DFT results

crystal, symmetry, system, method, remark, enthalpy of formation [eV per atom]
NbRhNi2, "P4/mmm, No. 123", -, RPA@PBEsol, doubtful: it includes the strain energy of another functional's geometry, -0.37
BiO2, P42/mnm, started as Imma, rSCAN, doubtful: it includes the strain energy of another functional's geometry, -1.09
Hg4BeSe2Te3, "R3m, No. 160", -, r²SCAN, -, -0.19
MnWCr4, "Pmma, No. 51", -, r²SCAN, doubtful: it includes the strain energy of another functional's geometry, 0.29
Li2Ti3TaO8, P4332, -, OFR2, doubtful: it includes the strain energy of another functional's geometry, -2.83
ZnZr4In5, "P4/mmm, No. 123", -, MACE-MPA-0 (machine-learned potential), doubtful: it relaxed to a cell whose proportions differ from the given one's by over 8%, -0.22
Cd4SnSTe2Se2, C2/m, -, HSE06, doubtful: it includes the strain energy of another functional's geometry, -0.46
W2Ir3Co3, "Pm, No. 6", -, r²SCAN, -, -0.17